Calculations on Ga on Al's site next to a vacancy of Al in wurtzite AlN in P63mc (charge 0, spin 3/2, about Cs symmetry, nucleus: Al with 4 N at 1.86 to 1.89 Å, 3.76 Å from the atom with the most spin, mean of 2 alike) with DD-PBE0 on HSE06 geometries (remark: the isotropic part lacks core polarization) yield a ²⁷Al Fermi contact coupling A_iso of -8.20 MHz and a ²⁷Al anisotropic hyperfine constant b (A∥ = a + 2b) of 0.44 MHz.